First-principles data

Ga-site-doped InGaZnO4 (R3m, Nb/(Nb + Ga) = 4 at.%, N_Nb = 4.9×10²⁰ cm⁻³), crystal with Ga and Zn in separate layers, periodic array of neutral dopants, at the undoped r2SCAN lattice, site symmetry m, no spin-orbit coupling by TASK on r2SCAN geometries (remark: the same calculation in HSE06 missed its lab check) -> electron optical mass parallel to c for the rigid-band host at equal carrier concentration 0.444 m_0, m*_opt ⊥ c (undoped host, rigid bands, same n) 0.415 m_0